DFT results

PET-OMAD-S (machine-learned potential) gives BaSrCdAs₂ (No. 36) an enthalpy of formation of -1.0 eV/atom.